Task: estimate the PBEsol+DMFT result for RePd6Au2 (C2/m).
Answer: largest lasting moment of a d shell in the paramagnet 0.036 μB, largest instantaneous moment of a d shell 0.767 μB and mass enhancement of the quasiparticles 1.041

Q: What does r2SCAN+D3(BJ) give for C2N2Se (Cmce) (at 4 GPa)?
A: The lattice constant a is 8.810 Å, the lattice constant b is 6.742 Å, the lattice constant c is 11.14 Å, the density is 2.630 g/cm³, the mean distance to the nearest neighbour is 1.290 Å and the shortest distance from Se to its first shell of neighbours is 1.845 Å.

Q: What does DFT-PBEsol give for SrNa2SiTe4 (I222)?
A: The volume is 33.0 Å³/atom.

Q: What does DFT-PBEsol give for Nb3PdO8 (Cm)?
A: The volume is 15.1 Å³/atom.

Q: What does SevenNet-l3i5 (machine-learned potential) give for Ag12NiIn3 (P4/mmm)?
A: The bulk modulus is 87 GPa.

Q: What does evGW0@r2SCAN give for Rb3ClBr2 (P-3m1) (using the Cs3ClBr2 cell parameters)?
A: The calculated smallest direct gap is 7.366 eV.

Q: What does MACE-MPA-0 (machine-learned potential) give for Ge5Si8C (R3m) (under biaxial strain of -2% in the (0001) plane)?
A: The volume is 19.5 Å³/atom.

Task: estimate the DFT-PBEsol result for In2CO (R-3m).
Answer: formation energy -0.06 eV/atom